Compound & Symmetry & System & Functional & Remark & Result \\
\hline
gaseous LaH(NH2) & - & name: amidohydridolanthanum & ωB97M-V//ωB97X-D3(BJ) & not checked against measurements & electron affinity (adiabatic) 0.70 eV \\
amorphous SiO2 with 4.1 OH per nm² & - & reaction O-[C4H12NSi]* + Ru(EtCp)(NC4H4) → O-Ru(NC4H4)* + [C4H12NSi]EtCp (Ru(EtCp)(NC4H4) = (ethylcyclopentadienyl)(pyrrolyl)ruthenium) at a full inhibitor layer of bis(dimethylamino)dimethylsilane (bound by SiMe2(NMe2)2 + H* → SiC4H12N* + C2H7N; 2.1 per nm²), 1.45 nm² cell, gas at 10 Pa & transition-state theory on r²SCAN+rVV10 & not checked against measurements; a higher saddle may lie on the way; from a constrained structure, not a true saddle; one patch of a glass that a learned potential made; the slab has a lower form; with estimated vibrations & log10(r$_{net}$ / s⁻¹) per site at 150 °C, competing reactions neglected -38.8; log10(r$_{net}$ / s⁻¹) per site at 250 °C, competing reactions neglected -31.8; log10(r$_{net}$ / s⁻¹) per site at 350 °C, competing reactions neglected -27.0 \\
C & Fd-3m & Be on C's site, net spin 1 μB at charge -1 and 0 μB at charge -2 & HISS + one-dimensional multiphonon theory with HSE06 coupling & from an extrapolated curve; other routes probably dominate; such values missed their lab check badly, and real capture can be far faster & direct non-radiative multiphonon capture cross-section for holes at 300 K, defect initially in charge state -2 2.1e-21 cm² \\
gadolinium and tantalum co-doped o-Hf$_{0.5}$Zr$_{0.5}$O$_2$ (Pbcn), dopant contents 3.12% Gd and 3.12% Ta of cation sites & - & stress-free, one quasi-random Hf15Zr15GdTaO64 cell & HSE06 on r²SCAN+rVV10 geometries & not checked against measurements & ΔE relative to the polar Pca2_1 phase 14.7 meV per formula unit \\
amorphous oxide of In and Ga in the atomic ratio 3:1 & - & O atom (bonded to 2 In and 1 Ga; 2.58 Å from the defect) at an O vacancy holding one H (charge +1; as H on metal; the missing O was bonded to 4 In; nearest metals In at 2.0 Å, In at 2.4 Å, In at 2.5 Å, In at 2.6 Å and In at 3.2 Å) & LAK on r²SCAN geometries & such values missed their lab check; a learned potential made the glass & nuclear quadrupole coupling constant C_Q of ¹⁷O 5.28 MHz \\
amorphous Ga$_2$O$_3$ with one O atom replaced by F & - & at an O site originally bonded to Ga at 1.86 Å, Ga at 1.89 Å, Ga at 1.96 Å & DD-PBE0 & a learned potential made the glass; not checked against measurements; one site in one model & incorporation energy of ½F$_2$ into the O vacancy (initial charge 0, final charge +1, Fermi energy at the CBM, negative if exothermic) -3.40 eV; incorporation energy of ½F$_2$ into the O vacancy (initial charge +2, final charge +1, Fermi energy at the CBM, negative if exothermic) -5.69 eV \\
ligand dissociation step Nb(cyclo[CCHCHCHCH])(CO)$_4$(ad) → cyclo[CCHCHCHCH](ad) + Nb(CO)$_4$(ad) on the Si-terminated (10-12) facet of NbSi$_2$ & - & - & harmonic transition-state theory on r²SCAN+rVV10//rev-vdW-DF2 & the same calculation in rev-vdW-DF2 missed its lab check on barriers; the surface itself rearranges & log₁₀ of the forward rate constant k$_f$ (s⁻¹) at 200 °C 3.2; log₁₀ of the forward rate constant k$_f$ (s⁻¹) at 300 °C 5.4; log₁₀ of the forward rate constant k$_f$ (s⁻¹) at 400 °C 6.9; lg(k$_{rev}$/s⁻¹) at 300 °C, site-normalised, unit coverages -4.1 \\
an extra Cu atom in amorphous Y2Si2O7 & - & charge +2, Fermi level at mid-gap, mean over cells' lowest sites & DFT (r2SCAN) & not checked against measurements; a learned potential made the glass; the glass settled further in some cells & solution energy referenced to bulk Cu 2.18 eV; solution energy relative to a free copper atom -1.72 eV \\
gaseous GaPhCl & - & name: chloro(phenyl)gallium & ωB97M-V//ωB97X-D3(BJ) & not checked against measurements & IE_ad 6.78 eV \\
cubic indium sesquioxide & - & sodium substitutional on indium (Na$_{\mathrm{In}}$), charge -1, spin 1/2, on the In site with 6 O at a mean 2.18 Å, about C1 symmetry, nucleus: O with 3 In at 2.16 to 2.40 Å and 1 Na at 2.48 Å, with the most spin & DD-PBE0 on HSE06 geometries & this charge is never the stable one & ¹⁷O A$_{iso}$ -38.5 MHz; axial component of the ¹⁷O hyperfine tensor, (A∥ − A$_{iso}$)/2 -122 MHz; ¹⁷O C$_Q$ -14.0 MHz; atomic spin population (Voronoi partitioning) 0.824 electrons \\
SiHI2 adsorbed on Ni/Si-terminated NiSi(111) precovered with 1.9 (Cp) per nm² & - & 1.54 nm² cell & rev-vdW-DF2 & this method missed its lab check on clean surfaces & E$_f$ [HI(g)/SiH$_4$(g)/H$_2$(g) reference] -2.91 eV \\
interstitial O in amorphous InGaZnO4 of low density (5.24 g/cm³) & - & at a site where it rests at charge 0 as a peroxide ion, with O bonded to Ga at 1.93 Å, In at 2.28 Å, and O bonded to Zn at 1.96 Å, In at 2.22 Å & HSE06 (relaxed in HSE06) & a learned potential made the glass; not checked against measurements, and a related check on crystals missed; one site in one model; a lower form of another sort isn't counted & effective U of the defect -0.66 eV \\
gaseous TaH2F2 & - & name: difluorodihydridotantalum & ωB97M-V//ωB97X-D3(BJ) & not checked against measurements & IE_v 8.40 eV; IE_ad 8.08 eV; vertical first electron affinity 0.29 eV \\
bond scission of adsorbed SiHCH$_3$ that gives CH$_3$* and SiH* on the Si-terminated (110) surface of Mo$_3$Si & - & - & r²SCAN+rVV10//rev-vdW-DF2 & the same calculation in rev-vdW-DF2 missed its lab check & activation energy (E$_a$) relative to the adsorbed reactant state 1.28 eV \\
gaseous SiF3O & - & name: trifluorosiloxy radical & ωB97M-V//ωB97X-D3(BJ) & - & energy change on structural relaxation of the cation after vertical ionization -1.01 eV; energy of the relaxed anion relative to the anion at the neutral geometry -0.78 eV \\
gaseous HfCl3(NHtBu) & - & name: (tert-butylamido)trichlorohafnium & ωB97X-D3(BJ) & - & zero-point energy correction 3.866 eV \\